First-principles data

According to r2SCAN+D3(BJ), a (101̄1) slab of corundum-type V₂O₃ (4.0 Å thick film) has a surface energy σ of 1.93 J/m².

According to DFT (PBEsol), a (010) slab of HfNb₂MoC₄ (C2/m) (6.3 Å thick film) has a surface energy σ of 3.21 J/m².

At the WC level, the (001) surface of Y3Se2S2 (C2/m) (20.4 Å film) (remark: doubtful: it includes the strain energy of another functional's geometry) shows a surface energy σ of 0.52 J/m².

According to r2SCAN+SOC, the (010) surface of VAu (P21/m) (5.5 Å film) has a surface energy σ of 1.45 J/m².